{"formula": "Cr3Si-type Mo3Sn", "case": "molybdenum-site magnesium (Mg_Mo), 1 out of 24", "xc": "r2SCAN+SOC", "D(E) averaged from about 0.4 eV below to about 0.4 eV above EF [states/eV per atom]": 0.540}
{"formula": "Ba2Pd4As3Bi", "sg": "C222", "case": "palladium-site silver (Ag_Pd) (site 2 of 3), 1 out of 12", "xc": "HISS", "D(E) averaged from about 0.4 eV below to about 0.4 eV above EF [states/eV per atom]": 0.395}
{"formula": "Zr3Pd3Zn2Al", "sg": "Amm2", "case": "neutral zirconium vacancy (V_Zr) (site 2 of 2), 27 atoms/cell", "xc": "DFT-PBEsol", "remark": "doubtful: it relaxed to a cell whose proportions differ from the given one's by over 8%", "D(E) averaged from about 0.4 eV below to about 0.4 eV above EF [states/eV per atom]": 0.715}
{"formula": "Rh5In7", "sg": "I4mm", "case": "neutral indium vacancy (V_In) (site 2 of 3), 36 atoms/cell", "xc": "r2SCAN+SOC", "D(E) averaged from about 0.4 eV below to about 0.4 eV above EF [states/eV per atom]": 0.566}